Simulation summary

Calculations on a (001)-oriented surface of As1 Li1 Pt1 S2 (space group P2_1) (against: InP) with band alignment in G0W0 (on r2SCAN's bands) (remark: about 0.5 eV less on a face of like energy) yield a limiting barrier from InP by G0W0 of 0.42 eV.